Calculations on the (10-10) facet of BaNaP [#189] (20.4 Å thick film) with r²SCAN yield a γ_surf of 0.6 J m-2.
Calculations on the (1 1 0) facet of HgTe [#216] (9.2 Å thick film) with PBE (remark: doubtful: it includes the strain energy of another functional's geometry) yield a γ_surf of 0.1 J m-2.
Calculations on the (1 0 0) facet of NiMgF4 [#65] (9.9 Å thick film) with MACE-MPA-0 (machine-learned potential) yield a γ_surf of 0.8 J m-2.
Calculations on the (10-11) surface of corundum-type Ti2O3 [R-3c] (8.3 Å film) with PBEsol yield a γ_surf of 1.8 J m-2.
With EAM (force field), we obtain for the (0001) facet of 2H-Au (9.6 Å thick film) a γ_surf of 1.2 J m-2. As measured, Au (Fm-3m) has a mean surface energy of 1.4 J/m² (solid-vapor).
With PBE, we obtain for the (001) surface of Fe2TiO5 [Cmcm] (10.1 Å film) (remark: not the ground state) a γ_surf of 0.7 J m-2.
With PET-OMAD-S (machine-learned potential), we obtain for the (1 0 0) facet of TiZrSr2O6 [#87] (8.4 Å thick film) a γ_surf of 1.1 J m-2.
With MEAM (force field), we obtain for the (111) surface of Pt3Al [Pm-3m] (6.7 Å film) a γ_surf of 1.8 J m-2.